Computed values

Ni5P (space group C2/m, #12) was studied in DFT-r2SCAN, where its net moment equals 0.07 μB per atom.

Within DFT-r2SCAN, Tl2U3TiO12 (space group R-3m, #166) is found to have an energy above hull of 62 meV/atom, a cohesive energy of 6.14 eV/atom, a density of 7.07 g/cm³ and a formation energy with spin-orbit coupling of -2.870 eV/atom.